First-principles data

PBEsol predicts that lacunar spinel Mo4GaS8(001) (No. 216) (9.7 Å thick) has a net magnetic moment μ of 0.04 Bohr magnetons per atom.

r2SCAN predicts that Mo3IrO8 (No. 10) (remark: doubtful: two programs disagree under PBEsol) has a net magnetic moment μ of 0.42 Bohr magnetons per atom.